Calculated properties

Formula	Space group	System	Method	Remark	Electron-wind coefficient K, the wind's effective charge times the resistivity (negative if pushed along the electron flow) (current along the jump) [μΩ cm]
Al2Pt	#225	hop of a host Pt atom into an adjacent Pt vacancy, 4.18 Å jump with fractional vector 0, 0.5, 0.5	r²SCAN + a wind-force scattering model	this method missed its lab check; its sign is often wrong in transition metals; the jump passes through an intermediate minimum	-338